Computed values

Compound & Space group & Case & Method & Remark & Result \\
\hline
monoclinic hafnium oxide & P2₁/c & Te(O), on O bonded to 4 Hf at 2.20 Å on average, magnetization 0 μB per cell at charge +6 and 1 μB per cell at charge +5 & HSE06 hybrid DFT & it has rearranged away from the named sites; one charge is never the lowest (negative U); an unsure charge correction; one vibration describes it poorly; such values missed their lab check & Huang-Rhys parameter for charge state +6, from the relaxed geometry of charge state +5 32; accepting-mode phonon energy ħΩ for charge state +6, along the +6/+5 configuration coordinate 48 meV; Huang-Rhys parameter for charge state +5, from the relaxed geometry of charge state +6 66; accepting-mode phonon energy ħΩ for charge state +5, along the +6/+5 configuration coordinate 32 meV; full width at half maximum of the emission band at 0 K for electron capture at charge +6 0.44 eV \\
beta-silicon nitride & - & O(N), on N bonded to 3 Si at 1.73 Å on average, magnetization 0 μB per cell at charge +1 and 1 μB per cell at charge 0 & HSE06 hybrid DFT & one charge is never the lowest (negative U); one vibration describes it poorly; such values missed their lab check & Huang-Rhys parameter for charge state +1, from the relaxed geometry of charge state 0 44; accepting-mode phonon energy ħΩ for charge state +1, along the +1/0 configuration coordinate 59 meV; accepting-mode phonon energy ħΩ for charge state 0, along the +1/0 configuration coordinate 40 meV; 0 K emission peak width (FWHM) for capture of a VBM hole by the 0 charge state 0.55 eV \\
alpha-quartz silica & - & Siᵢ, net spin moment: 0 μB for charge +2, 1 μB for charge +1, metastable defect configuration for charge +1 & DD-r²SCAN & one vibration describes it poorly; such values missed their lab check & Huang-Rhys parameter for charge state +2, from the relaxed geometry of charge state +1 54; accepting-mode phonon energy ħΩ for charge state +2, along the +2/+1 configuration coordinate 21 meV; Huang-Rhys parameter for charge state +1, from the relaxed geometry of charge state +2 110; accepting-mode phonon energy ħΩ for charge state +1, along the +2/+1 configuration coordinate 17 meV; full width at half maximum of the emission band at 0 K for electron capture at charge +2 0.55 eV; 0 K emission peak width (FWHM) for capture of a VBM hole by the +1 charge state 0.50 eV \\
sapphire (alumina) & - & Rh(Al), spin magnetic moments of 2 and 1 μB in charge states -2 and -3, respectively & r2SCAN meta-GGA & one charge is never the lowest (negative U); one vibration describes it poorly; such values missed their lab check & Huang-Rhys parameter for charge state -2, from the relaxed geometry of charge state -3 80; accepting-mode phonon energy ħΩ for charge state -2, along the -2/-3 configuration coordinate 32 meV; accepting-mode phonon energy ħΩ for charge state -3, along the -2/-3 configuration coordinate 42 meV; 0 K emission peak width (FWHM) for capture of a VBM hole by the -3 charge state 0.59 eV \\
silicon (Si) & - & Nb(Si), spin magnetic moments of 0 and 1 μB in charge states +1 and 0, respectively & DD-r²SCAN & one vibration describes it poorly; such values missed their lab check & Huang-Rhys parameter for charge state +1, from the relaxed geometry of charge state 0 18; accepting-mode phonon energy ħΩ for charge state +1, along the +1/0 configuration coordinate 17 meV; Huang-Rhys parameter for charge state 0, from the relaxed geometry of charge state +1 25; accepting-mode phonon energy ħΩ for charge state 0, along the +1/0 configuration coordinate 14 meV; full width at half maximum of the emission band at 0 K for electron capture at charge +1 0.03 eV \\
4H-silicon carbide & - & Nᵢ, net spin moment: 1 μB for charge 0, 0 μB for charge -1, metastable defect configuration for charge 0 & HISS & one vibration describes it poorly; such values missed their lab check & Huang-Rhys parameter for charge state 0, from the relaxed geometry of charge state -1 27; accepting-mode phonon energy ħΩ for charge state 0, along the 0/-1 configuration coordinate 49 meV; Huang-Rhys parameter for charge state -1, from the relaxed geometry of charge state 0 23; accepting-mode phonon energy ħΩ for charge state -1, along the 0/-1 configuration coordinate 62 meV; 0 K emission peak width (FWHM) for capture of a VBM hole by the -1 charge state 0.37 eV \\
monoclinic zirconia & - & Ru(Zr), net spin moment: 1 μB for charge -3, 0 μB for charge -4, metastable defect configuration for charge -3 & HISS & one charge is never the lowest (negative U); a lower electronic state was found; one vibration describes it poorly; such values missed their lab check & Huang-Rhys parameter for charge state -3, from the relaxed geometry of charge state -4 57; accepting-mode phonon energy ħΩ for charge state -3, along the -3/-4 configuration coordinate 30 meV; Huang-Rhys parameter for charge state -4, from the relaxed geometry of charge state -3 58; accepting-mode phonon energy ħΩ for charge state -4, along the -3/-4 configuration coordinate 28 meV \\
IGZO (InGaZnO₄) & P2/m & Fᵢ, ordered-cation model, N↑ − N↓ equivalent to 1 μB at q = 0 and 0 μB at q = -1 & HISS & one vibration describes it poorly; from an extrapolated curve; such values missed their lab check & Huang-Rhys parameter for charge state 0, from the relaxed geometry of charge state -1 61 \\
hexagonal lanthanum oxide & - & Zn(La), spin magnetic moments of 0 and 1 μB in charge states -1 and -2, respectively & DD-r²SCAN & one charge is never the lowest (negative U); one vibration describes it poorly; from an extrapolated curve; such values missed their lab check & Huang-Rhys parameter for charge state -2, from the relaxed geometry of charge state -1 52 \\
beta-Ga2O3 & C2/m & Te on O's site, on the O site with 4 Ga neighbours at a mean 2.01 Å, net spin 0 μB at charge +6 and 1 μB at charge +5, in a metastable form at charge +5 & DD-r²SCAN & it has rearranged away from the named sites; the same atoms are lower as another defect; one charge is never the lowest (negative U); an unsure charge correction; one vibration describes it poorly; from an extrapolated curve; such values missed their lab check & Huang-Rhys parameter for charge state +5, from the relaxed geometry of charge state +6 49 \\
gallium nitride (GaN) & - & nearest-neighbor Hᵢ–V(N) pair, spin magnetic moments of 0 and 1 μB in charge states +2 and +1, respectively & HISS & one charge is never the lowest (negative U); one vibration describes it poorly; such values missed their lab check & Huang-Rhys parameter for charge state +2, from the relaxed geometry of charge state +1 38; accepting-mode phonon energy ħΩ for charge state +2, along the +2/+1 configuration coordinate 34 meV; accepting-mode phonon energy ħΩ for charge state +1, along the +2/+1 configuration coordinate 43 meV; 0 K emission peak width (FWHM) for capture of a VBM hole by the +1 charge state 0.51 eV \\